First-principles data

HSE06 run on Fr3CsH4O4 (P1, no. 1) finished: mean nearest-neighbour (NN) distance of cesium for a coordination number of 11 = 3.259 Å